GGA-PBE gives the (100) surface of tetragonal tin monophosphide (film thickness 7.7 Å) a surface energy of 0.55 J/m².
WC predicts that Ni$_3$Al$_4$ [C2/m] has a density of electronic states g(E) within roughly 0.2 eV on either side of the Fermi level of 0.508 states/eV per atom.
LDA predicts that a freestanding sheet of MnGeCl$_6$ [R3] (layer count 2) has a total magnetic moment per atom of 0.62 μB per atom.
GGA-PBEsol gives In2AlNSb2 [I-4m2] a density of electronic states g(E) within roughly 0.2 eV on either side of the Fermi level of 0.317 states/eV per atom.
LDA gives substitutional tellurium on the arsenic site (Te$_{As}$) (site 4 of 5) in Ga$_5$AlPAs$_5$ [P3m1] (dopant: Te, 20%) (remark: doubtful) a total spin moment per cell of 0.135 μ_B and a largest on-site spin moment of 0.016 μ_B.
PBE+D2 predicts that substitutional chlorine on the sulfur site (Cl$_{S}$) in 2H-molybdenum disulfide (biaxial ε$_∥$ = +1.5% on (0001), doping level 1/16) (remark: doubtful: it includes the strain energy of another functional's geometry) has a substitution energy E$_{sub}$ of 1.15 eV.
GGA-PBEsol predicts that the (010) surface of CrNb$_2$CN$_2$ [Imm2] (film thickness 4.3 Å) has a surface energy of 1.34 J/m².
PW91 predicts that the (010) surface of orthorhombic TiNiSi (film thickness 3.7 Å) (remark: doubtful: it includes the strain energy of another functional's geometry) has a surface energy of 2.36 J/m².
LDA predicts that the (001) surface of AuZr2 [I4/mmm] (17.1 Å film) has a density of electronic states g(E) within roughly 0.2 eV on either side of the Fermi level of 1.022 states/eV per atom.
GGA-PBEsol predicts that substitutional iodine on the selenium site (I$_{Se}$) (site 4 of 4) in ordered Cd$_{0.875}$Hg$_{0.125}$Se$_{0.75}$Te$_{0.25}$ [Amm2] (1 of 12 replaced) has a calculated HOMO-LUMO energy gap ΔE$_{HL}$ of 0.000 eV.
MACE-MPA-0 (machine-learned potential) predicts that the (100) surface of Sr2HfRuO6 [I4/m] (5.6 Å film) has a surface energy of 1.10 J/m².
MACE-MPA-0 (machine-learned potential) predicts that a neutral vacancy on the arsenic sublattice (V$_{As}$) (site 2 of 6) in InGaAlAs$_3$ [Pm] (24-atom supercell, elemental reference states) has an E$_{form}$ of 2.62 eV.